SevenNet-l3i5 (machine-learned potential) predicts that CoRh₃Si₈ (P422, No. 89) has a volume per atom of 13.7 Å3/atom.

MACE-MPA-0 (machine-learned potential) predicts that Cd₂Mg₄S₅O (Cm, No. 8) has a volume per atom of 22.1 Å3/atom.